{"compound": "TaNi2Te2", "space_group": "Pnma", "system": "r2SCAN structure, axes b < a < c", "method": "r²SCAN + Boltzmann transport with a constant relaxation time", "remark": "this method missed its lab check on Hall coefficients for a constant mean free path; without dispersion, so weakly bound layers or chains may lie too far apart; the mean Hall coefficient's sign depends on the scattering that is assumed; so anisotropic that a polycrystal's value can lie far from the mean; numerically unsure, as it hardly conducts in one direction", "weak-field ordinary Hall coefficient at 295 K with the magnetic field along the a axis [×10⁻¹⁰ m³/C]": 1.91, "weak-field ordinary Hall coefficient at 295 K with the magnetic field along the b axis [×10⁻¹⁰ m³/C]": -4.78, "low-field ordinary R_H (295 K, H ∥ c) [×10⁻¹⁰ m³/C]": 6.95, "ordinary Hall effect (OHE) coefficient averaged over orientations at 295 K (weak field, negative for electrons) [×10⁻¹⁰ m³/C]": 1.36}
{"compound": "WP2", "space_group": "C2/m", "system": "r2SCAN structure, axes b < c < a", "method": "r²SCAN + Boltzmann transport with a constant mean free path", "remark": "this method missed its lab check; a component's sign depends on the scattering that is assumed; the bands' parts of the mean Hall coefficient nearly cancel, so unequal scattering could change even its sign; so anisotropic that a polycrystal's value can lie far from the mean", "ordinary Hall effect (OHE) coefficient averaged over orientations at 295 K (weak field, negative for electrons) [×10⁻¹⁰ m³/C]": -3.56}
{"compound": "NaCl-type HgTe", "system": "r²SCAN geometry", "method": "r²SCAN + Boltzmann transport with a constant mean free path", "remark": "this method missed its lab check; without dispersion, so weakly bound layers or chains may lie too far apart; the lattice has imaginary phonons at 295 K in one or more functionals; the mean Hall coefficient's sign depends on the scattering that is assumed", "ordinary R_H at 295 K (low-field limit, negative if electron-like) [×10⁻¹⁰ m³/C]": 1.90}
{"compound": "Ir3Li", "space_group": "Imm2", "system": "at the r2SCAN equilibrium geometry, lattice constants ordered a < c < b", "method": "r²SCAN + Boltzmann transport with a constant relaxation time", "remark": "this method missed its lab check on Hall coefficients for a constant mean free path", "weak-field ordinary Hall coefficient at 295 K with the magnetic field along the a axis [×10⁻¹⁰ m³/C]": 1.87, "weak-field ordinary Hall coefficient at 295 K with the magnetic field along the b axis [×10⁻¹⁰ m³/C]": 0.536, "low-field ordinary R_H (295 K, H ∥ c) [×10⁻¹⁰ m³/C]": 2.10, "ordinary Hall effect (OHE) coefficient averaged over orientations at 295 K (weak field, negative for electrons) [×10⁻¹⁰ m³/C]": 1.50}
{"compound": "MAX-phase GaMo2C", "system": "r²SCAN geometry", "method": "LAK + Boltzmann transport with a constant relaxation time", "remark": "the same calculation in r2SCAN missed its lab check on Hall coefficients for a constant mean free path; the mean Hall coefficient's sign depends on the scattering that is assumed; so anisotropic that a polycrystal's value can lie far from the mean", "weak-field ordinary Hall coefficient at 295 K with the magnetic field along the a axis [×10⁻¹⁰ m³/C]": -0.398, "low-field ordinary R_H (295 K, H ∥ c) [×10⁻¹⁰ m³/C]": 0.456, "ordinary Hall effect (OHE) coefficient averaged over orientations at 295 K (weak field, negative for electrons) [×10⁻¹⁰ m³/C]": -0.114}
{"compound": "InNbS2", "space_group": "P-6m2", "method": "RPBE + Boltzmann transport with electron-phonon scattering", "remark": "the same calculation in r2SCAN missed its lab check on Hall coefficients for a constant mean free path", "weak-field ordinary Hall coefficient at 295 K with the magnetic field along the a axis [×10⁻¹⁰ m³/C]": 5.15, "low-field ordinary R_H (295 K, H ∥ c) [×10⁻¹⁰ m³/C]": 0.516, "ordinary Hall effect (OHE) coefficient averaged over orientations at 295 K (weak field, negative for electrons) [×10⁻¹⁰ m³/C]": 3.60, "phonon-limited μ_H at 295 K (from directional averages) [cm2/V·s]": 6.4}
{"compound": "BiPd2O4", "space_group": "P-1", "system": "r2SCAN structure, axes a < b < c", "method": "LAK + Boltzmann transport with a constant relaxation time", "remark": "the same calculation in r2SCAN missed its lab check on Hall coefficients for a constant mean free path; it has a gap, or nearly one, in some functional, so may be no metal; a component's sign depends on the scattering that is assumed; so anisotropic that a polycrystal's value can lie far from the mean", "ordinary Hall effect (OHE) coefficient averaged over orientations at 295 K (weak field, negative for electrons) [×10⁻¹⁰ m³/C]": -42.1}
{"compound": "B2 MgLa", "space_group": "Pm-3m", "system": "r²SCAN geometry", "method": "PBEsol + Boltzmann transport with a constant mean free path", "remark": "the same calculation in r2SCAN missed its lab check", "ordinary R_H at 295 K (low-field limit, negative if electron-like) [×10⁻¹⁰ m³/C]": -0.859}